W (space group Pm-3n), O migration by the interstitial mechanism, under 1 bar of O2, as if the solution stayed dilute and no compound formed / r²SCAN + harmonic transition-state theory (remark: this method missed its lab check on diffusivities; beyond the dilute limit, so only a formal value) / log10 of the permeability in atoms/(m s) (100 °C): 5.7
SiO₂, Si PKA, α-quartz type, PKA coordinated by 4 O, 180-atom supercell, 0 K, recoil direction [0.5 0.5 -1 -0.51], 36° from the direction to a bonded neighbor, impact parameter 0.7 Å with the O atom 3.4 Å ahead, PKA energy 39.1 eV, single trajectory / PBEsol on r²SCAN geometries (remark: not checked against measurements) / potential energy over the perfect crystal's (at the trajectory's highest frame): 27.52 eV
dissociation of adsorbed N₂H₄ into adsorbed NH₂NH and H on Mo(110) with 1.1 preadsorbed ethylbenzene molecules per nm², 1.75 nm² cell, PhEt: ethylbenzene / r²SCAN+rVV10//rev-vdW-DF2 (remark: the same calculation in rev-vdW-DF2 missed its lab check on clean surfaces' barriers; the clean surface's cell may differ in width) / energy of the transition state less that on the clean surface, both relative to the gas: 0.13 eV
pristine Cu(111), bis(cyclopentadienyl)cobalt adsorbed on a full inhibitor layer of butanethiol (bound by BuSH → C4H9S* + ½ H2; 6.1 per nm²), 1.48 nm² supercell / transition-state theory on optB88-vdW//r²SCAN+rVV10 (remark: not checked against measurements; with estimated vibrations) / log10 of the rate constant of molecular desorption in s⁻¹ (150 °C): 11.9 / log10 of the rate constant of molecular desorption in s⁻¹ (250 °C): 12.8
4H-SiC (space group P63mc), As on Si's site next to a vacancy of Si, 4H polytype, charge -1, spin 1, on the quasi-cubic site of Si and the quasi-cubic site of Si, about C1 symmetry / DD-PBE0 on HSE06 geometries / net spin on all the As atoms: 0.00 electrons / net spin on all the C atoms: 1.88 electrons / net spin on all the Si atoms: 0.12 electrons
amorphous InGaZnO_x (In/Ga/Zn molar ratio 1/3/2), Zn atom (neighbours O at 1.97, 1.97, 2.01 and 2.04 Å; nearest metal Zn at 3.02 Å; 2.65 Å from the defect) at an O vacancy (charge +2; the missing O was bonded to 1 In, 1 Ga and 1 Zn; nearest metals In at 2.2 Å, Ga at 2.5 Å, Zn at 2.7 Å, Zn at 3.0 Å and Ga at 3.8 Å) / HSE06 on r²SCAN geometries (remark: such values missed their lab check; a learned potential made the glass; includes a lasting rearrangement of the glass; the sign means little, as η is near 1) / quadrupole coupling C_Q of ⁶⁷Zn: -8.9 MHz / field-gradient asymmetry η: 0.90
Ge on Ga's site in free-standing monolayer GaS / r²SCAN+rVV10 (remark: such values missed their lab check) / transition level above valence band (+1/0): 1.81 eV / transition level below conduction band (+1/0): 0.99 eV / transition level relative to the vacuum level (+1/0): -4.68 eV / transition level above valence band (0/-1): 2.24 eV / transition level below conduction band (0/-1): 0.57 eV / transition level relative to the vacuum level (0/-1): -4.26 eV
A-type La₂O₃, O vacancy defect next to Al substituting for La (VO–AlLa), global-minimum configuration found for each charge state / HSE06 (remark: not checked against measurements) / relaxation volume (charge +2, Fermi level at the valence band top): -1.2 Å³ / relaxation volume (charge +2, Fermi level at the conduction band bottom): 0.5 Å³ / slope of the formation energy with tensile biaxial strain in the (001) plane (charge +2, Fermi level at the valence band top): 225 meV/% / slope of the formation energy with tensile strain under uniaxial stress along [100] (charge +2, Fermi level at the valence band top, minimum over orientations): -19 meV/% / slope of the formation energy with tensile strain under uniaxial stress along [100] (charge +2, Fermi level at the valence band top, maximum over orientations): 70 meV/%
Co (space group P6₃/mmc, hexagonal), Os substituting for Co at the basal ⟨a⟩ edge dislocation, b = 1/3⟨11-20⟩, line direction ⟨1-100⟩, slip plane (0001), one defect per 8.7 Å of dislocation line / RPBE / distance from Os to its nearest atom (in the bulk): 2.53 Å / Löwdin charge of Os (in the bulk): -0.16 e / Hirshfeld moment of Os (in the bulk): 0.10 μB
gas-phase dissociative ionization e⁻ + MgEt(NH2) → MgEt + NH2⁺ + 2 e⁻ / CCSD(T)//ωB97X-D3(BJ) (remark: not checked against measurements) / thermochemical threshold energy at 0 K: 14.75 eV
rutile-phase TiO₂ containing 1 Mg in place of Ti and 1 vacant O site per 8 formula units, fully strained (110) epilayer on IrO₂, lowest-energy configuration sampled, SG Cm, axes as in ideal rutile, a ≤ b / PBEsol on r²SCAN+rVV10 geometries (remark: not checked against measurements; for one orientation of the dopants) / mean Born effective charge of Mg along a: 2.38 e / mean Born effective charge of Mg along b: 2.38 e / mean Born effective charge of Mg along c: 2.29 e / mean Born effective charge of Ti along a: 5.67 e / mean Born effective charge of Ti along b: 5.67 e / mean Born effective charge of Ti along c: 6.05 e
hydrogenated amorphous silicon carbide (SiC:H) with 42% H (modelled as Si40C44H60), reaction Si-C + H2 → Si-H + H-C of one molecule with one Si-C bond, lowest found in a search over such bonds / r²SCAN+rVV10 (remark: this method missed its lab check on reaction energies; the glass is a bond-switching model) / reaction energy (from the free gas and the empty glass, negative if favourable): -0.84 eV
diamond cubic Si (space group Fd-3m), Cr on Si's site, charge 0, spin 1, about Td symmetry, nucleus: Cr with 4 Si at 2.44 to 2.45 Å, part of the defect and with the most spin / r²SCAN on HSE06 geometries (remark: may be spin-contaminated) / net spin on the atom (in its Voronoi cell): 3.055 electrons
acetic acid adsorbed on bare amorphous InGaZnO4, coverage 0.86 per nm², reacted: split into C2H3O2 (on In and Zn) and H (on O), 1 O-H bond opened / r²SCAN+rVV10 (remark: not checked against measurements; one small patch, and a learned potential made the glass; other products may be lower) / reactive adsorption energy from the gas (negative if exothermic): -2.43 eV
one Hf atom on free-standing monolayer h-BN with a single N vacancy, at the transition state for passing through / r²SCAN+rVV10 (remark: the highest hop lies on one face, not in the crossing) / height above the sheet's mid-plane: 1.21 Å / Bader charge of Hf: 1.75 e / Hirshfeld moment of Hf: 0.17 μB / net spin moment: 1 μB / shortest Hf-N distance: 2.04 Å / shortest Hf-B distance: 2.15 Å
acid hydrolysis of the Si–Si bond in the silicon cluster model SiH₂(SiH₃)-SiH₃ by H₃O⁺ in aqueous solution, 1 M etchant, +3 explicit H2O, direct reaction, no adduct formed / ωB97M-V/SMD//B3LYP-D4 (remark: this method missed its lab check; probably too high, as the hydronium must stay beside the bond) / gas-phase electronic part of the Gibbs energy barrier at 25 °C: 155.7 kJ/mol / continuum solvation part of the Gibbs energy barrier at 25 °C: -31.5 kJ/mol / zero-point part of the Gibbs energy barrier at 25 °C: -1.7 kJ/mol / thermal enthalpy part of the Gibbs energy barrier at 25 °C: -4.1 kJ/mol / entropic (-TΔS) part of the Gibbs energy barrier at 25 °C: 59.8 kJ/mol
first-order saddle point on the gas-phase ligand-exchange pathway from NiCl₂ + Si₂H₆ to NiHCl + SiH₃SiH₂Cl, reaction in the triplet state / ωB97X-D3(BJ) / Ni-Cl distance (breaking bond): 2.32 Å / Ni-Cl Mayer bond order (breaking bond): 0.52 / Si-H distance (breaking bond): 1.76 Å / Si-H Mayer bond order (breaking bond): 0.42 / Ni-H distance (forming bond): 1.62 Å / Ni-H Mayer bond order (forming bond): 0.51
the gas-phase dissociative electron attachment e⁻ + InMe2(NH2) → InMe(NH2) + CH3⁻ / B2GP-PLYP-D3(BJ)//ωB97X-D3(BJ) (remark: not checked against measurements) / thermochemical threshold energy at 0 K: 2.72 eV
a single Ir adatom on Ir(111) under 3% of biaxial tension / r²SCAN+rVV10 / energy in the hcp hollow less that in the fcc hollow: -0.148 eV
SiBCN glass (H atomic fraction 8%, model stoichiometry Si₂₈B₂₄N₅₄C₈H₁₀), one HF molecule / r²SCAN on r²SCAN+rVV10 geometries (remark: not checked against measurements; the glass is a bond-switching model; for the intact gas, which may also react with the glass) / solution energy at the lowest site (from the free gas, negative if bound, median over 5 cells): -0.63 eV
gaseous [ZrCl4]2 / PBE0-D3(BJ) / shortest Zr-Cl distance (centre to ligand): 2.314 Å / longest Zr-Cl distance (centre to ligand): 2.680 Å / intrinsic atomic orbital charge on the central Zr: 1.24 e / Bader charge on the central Zr: 2.39 e / distance between the two central atoms: 4.050 Å
H_i defect in amorphous In-Ga-Zn oxide, cation ratio In:Ga:Zn = 2:1:1, total charge -1, r(H–Zn) = 1.64 Å, r(H–In) = 1.98 and 2.44 Å, r_min(H···O) = 2.54 Å / r²SCAN (remark: a learned potential made the glass; this method's wavenumbers just missed their lab check) / highest harmonic wavenumber of H: 1560 cm-1 / Bader charge of H: -0.45 e
Rh_5 on clean α-Al₂O₃(0001), prior to any reaction with the substrate / PBEsol (remark: the same calculation in r2SCAN+rVV10 missed its lab check; the flat form isn't level) / energy of the heaped or upright form less the flat-lying form: 0.26 eV
AlN(0001) with a full mixed monolayer on the first-layer Al atoms (75% NH₂, 25% NH₃), band of the N-H stretch of hydrogen-bonded NH3 bonded to Al (the higher in wavenumber of 2 such; 3 modes per cell), cell area 1.0 nm² / rev-vdW-DF2 (remark: the slab has an unscreened polarization field) / mean length of the stretching bonds: 1.040 Å